Computed values

formula & space group & case & functional & remark & electron work function [eV] \\
\hline
Ru$_3$RhPt$_2$(11-20) slab & P3m1 & film thickness 4.1 Å & r²SCAN+D3(BJ) & - & 4.79 \\
BaAsF & Cmcm & (001) surface, 10.7 Å film & DFT-HSE06 & doubtful & 2.84 \\
KRh$_2$P$_2$(100) slab & I4/mmm & film thickness 3.9 Å & DFT-HSE06 & doubtful & 4.24 \\
BaSrMg$_2$Bi$_4$(100) slab & I4mm & film thickness 6.9 Å & SOGGA & - & 3.84 \\
VW2Si6 & I4/mmm & (110) surface, 4.5 Å film & DFT-r2SCAN & - & 4.32 \\
Mg$_4$ScSe$_5$(100) slab & I4/mmm & film thickness 5.8 Å & DFT-r2SCAN & - & 3.29 \\
CrNi$_2$(001) slab & I4/mmm & film thickness 16.0 Å & HISS & - & 4.20 \\
Heusler HfPd$_2$Sn(110) slab & - & film thickness 6.9 Å & DFT-r2SCAN & - & 4.32 \\